DFT results

compound, symmetry, system, theory, remark, energy relative to the parallel start [meV per Mn atom]
MnReIr8, P4/m, spins 120° spiral, BLYP, doubtful, 8.274
LaPdMnGe2, I-4m2, spins up-up-down, AM05, doubtful, 20.15
Mn3Si, P63/mmc, spins up-up-down, PBEsol, "doubtful: the cells may differ in a second way, such as a distortion that only some of them made, so their differences needn't come from the stated change", -21.12
ZrMn4In, F-43m, spins up-up-down-down, HSEsol, doubtful: it includes the strain energy of another functional's geometry, -108.1
Mn4Ir3PtSn4, P-43m, spins up-up-down-down, HSE06, doubtful, -73.35
MnCu4In, F-43m, spins tetrahedral, LDA, doubtful, 62.86